Calculated properties

compound & symmetry & system & experiment & method & remark & ionization energy [eV] \\
\hline
(001)-oriented alpha-cristobalite SiO2 surface & #92 & 5.3 Å film & SiO2 (amorphous): ionisation energy = 9.4 eV & GGA-PBE & - & 8.0 \\
BiSb3Se3Te3 & #8 & nanosheet, 2 layers & - & PBE+D3(BJ) & - & 4.8 \\
(100)-oriented Pb5S4Se surface & #139 & 4.2 Å film & - & DFT-LDA & - & 5.0 \\
BiSbS3 & - & sheet & - & GGA-PBE & - & 6.0 \\
ZrHfSe4 & #12 & nanosheet, 1 layer & - & PBE0@PBE & - & 6.3 \\
H2MnO2 & - & neutral Mn vacancy in a sheet, 35-atom cell & - & RPBE & not the ground state & 3.1 \\
(100)-oriented AgLi2Sb surface & #63 & 12.1 Å film & - & HSE06@PBE & - & 3.6 \\
Pt3SeS5 & #146 & nanosheet, 1 layer & - & optB88-vdW & doubtful & 6.5 \\